| Formula | Symmetry | Method | Formation energy [eV per atom] |
|---|---|---|---|
| tetragonal Ac2AlTiO5N | I4mm | HSE06 hybrid DFT | -3.10 |